DFT results

With PET-MAD-S 1.6 (machine-learned potential), we obtain for B2 PdIn (under uniaxial strain of -1% in the [001] direction) (remark: without LO-TO splitting) a highest zone-center phonon of 134 cm⁻¹.

With PET-OMat-S (machine-learned potential), we obtain for InGaPAs (space group P3m1, No. 156) a volume of 25.1 Å³ per atom.

Calculations on BaSr2Ge3O9 (space group P4/mmm) (+3% biaxial strain in the (110) plane) with r2SCAN meta-GGA yield a strain normal to the (110) plane of -1.235 %.

Calculations on ordered Sc0.75Al0.25N (space group Cmmm, No. 65) with GW (G0W0 from PBE) yield a calculated band gap of 0.98 eV.